First-principles data

## monoclinic GeSi₃O₈ in C2/m, no. 12, ε_biax = -0.5% in the (001) plane
DFT (PBEsol) results
volume: 8 Å³ per atom